Computed values

Pt₃Si (Pm3̄m) / r²SCAN / volume: 14.6 Å^3/atom
Hf2BN (Cmcm) / r²SCAN / volume: 12.3 Å^3/atom
MoVHf (Imma) / r²SCAN / volume: 17.0 Å^3/atom
In₂MgCu₂S₅ (Cm) / r²SCAN / volume: 21.5 Å^3/atom
Y5Al3C4 (P4/mbm) / r²SCAN / volume: 17.4 Å^3/atom
Ti₃ScN₄ (Cmmm) / r²SCAN / volume: 9.9 Å^3/atom
Rh₃Mn₃ScP₄ (P6̄m2) / r²SCAN / volume: 13.9 Å^3/atom
MgIn2N2 (R-3m) / r²SCAN / volume: 14.6 Å^3/atom
CoFeTiGe (F4̄3m) / r²SCAN / volume: 12.2 Å^3/atom
Ag₂GeTeS₂ (Imm2) / r²SCAN / volume: 25.3 Å^3/atom
Rh₄NbMg₃ (Pmmm) / r²SCAN / volume: 15.2 Å^3/atom
ordered MgGe₀.₅Si₀.₅N₂ (I4̄2m) / r²SCAN / volume: 11.0 Å^3/atom